[BEEF-vdW] 1T-MoTe2 [P-3m1]: mean density of states in a window of roughly ±0.2 eV centred on E_F = 0.435 states/eV per atom, mean Fermi velocity ⟨v_F⟩ = 2.935 10⁵ m/s
[HISS+SOC] MgPt2Cd [I4/mmm]: mean density of states in a window of roughly ±0.2 eV centred on E_F = 0.213 states/eV per atom, mean Fermi velocity ⟨v_F⟩ = 11.95 10⁵ m/s
[PBEsol] tetragonal AuScY [I4mm, #107]: mean density of states in a window of roughly ±0.2 eV centred on E_F = 1.732 states/eV per atom, mean Fermi velocity ⟨v_F⟩ = 2.013 10⁵ m/s, G_VRH = 24.49 GPa, Hill-averaged Young's modulus = 65.43 GPa, C11 = 92.78 GPa, C12 = 62.05 GPa
[WC] CoN [F-43m], at 3 GPa: mean density of states in a window of roughly ±0.2 eV centred on E_F = 0.713 states/eV per atom, mean Fermi velocity ⟨v_F⟩ = 5.013 10⁵ m/s
[PBEsol] tetragonal MoRuW [P4/nmm, #129], fixed NbMoRu cell: mean density of states in a window of roughly ±0.2 eV centred on E_F = 0.760 states/eV per atom, unscreened plasma energy averaged over polarisation directions = 3.978 eV, intraband plasma frequency ω_p (E ∥ ab) = 4.482 eV, c-axis Drude plasma frequency = 2.703 eV, orientationally averaged ρλ figure of merit = 12.02 10⁻¹⁶ Ω m², resistivity–mean free path product in the basal plane = 9.266 10⁻¹⁶ Ω m²
[HSE12s] BaMgIn2Ge [Imm2]: mean density of states in a window of roughly ±0.2 eV centred on E_F = 0.264 states/eV per atom
[PBEsol] orthorhombic AlHf₂Ni [Pmm2, #25]: mean density of states in a window of roughly ±0.2 eV centred on E_F = 0.931 states/eV per atom, mean Fermi velocity ⟨v_F⟩ = 2.179 10⁵ m/s, G_VRH = 31.17 GPa, Hill-averaged Young's modulus = 86.16 GPa, VRH Poisson's ratio = 0.382, speed of sound (longitudinal, polycrystalline) = 3.897 km/s
[HSEsol] orthorhombic IrRu₂W [Cmcm, #63]: mean density of states in a window of roughly ±0.2 eV centred on E_F = 0.335 states/eV per atom
[vdW-DF-cx] HgCrF6 [R-3]: mean density of states in a window of roughly ±0.2 eV centred on E_F = 0.806 states/eV per atom, spin polarization near the Fermi level = 100 %, maximum local spin moment = 1.814 Bohr magnetons
[rev-vdW-DF2] AgTaCu2 [P-6m2]: mean density of states in a window of roughly ±0.2 eV centred on E_F = 0.546 states/eV per atom, mean Fermi velocity ⟨v_F⟩ = 5.315 10⁵ m/s
[HSE06] Ti2VMoN2 [Imm2], -2% uniaxial strain along [001]: mean density of states in a window of roughly ±0.2 eV centred on E_F = 0.415 states/eV per atom, strain energy per atom = 2.885 meV/atom, uniaxial stress (tension positive) = -4.142 GPa
[PBEsol] tetragonal CoPd₇ [I4/mmm, #139]: mean density of states in a window of roughly ±0.2 eV centred on E_F = 1.451 states/eV per atom, spin polarization near the Fermi level = -46.69 %, G_VRH = 72.67 GPa, Hill-averaged Young's modulus = 194.9 GPa, C11 = 258.9 GPa, C12 = 179.3 GPa
[PBEsol] hexagonal NiSiZr [P6̄2m, #189]: mean density of states in a window of roughly ±0.2 eV centred on E_F = 0.537 states/eV per atom, G_VRH = 84.79 GPa, Hill-averaged Young's modulus = 218.8 GPa, C11 = 250.6 GPa, C12 = 133.8 GPa, C13 = 127.7 GPa
[vdW-DF-cx] tetragonal Co₄MoTi₅ [P4/mmm, #123]: mean density of states in a window of roughly ±0.2 eV centred on E_F = 1.042 states/eV per atom
[PBEsol] cubic Ca₃InO [Pm3̄m, #221], at 4 GPa: mean density of states in a window of roughly ±0.2 eV centred on E_F = 0.734 states/eV per atom, unscreened plasma energy averaged over polarisation directions = 3.550 eV, orientationally averaged ρλ figure of merit = 15.44 10⁻¹⁶ Ω m²
[PBEsol] hexagonal SnTi₂ [P6₃/mmc, #194] (remark: doubtful): mean density of states in a window of roughly ±0.2 eV centred on E_F = 0.563 states/eV per atom